DFT results

1. monoclinic Sc₂Na₂S₃Te (space group C2, No. 5): r²SCAN (remark: doubtful: it relaxed to a cell whose proportions differ from the given one's by over 8%) direction-averaged hole mass mh (harmonic mean) 1.979 mₑ
2. tetragonal AgZrMg₄ (space group P4/mmm, No. 123): TM cell volume per atom 20.3 Å³/atom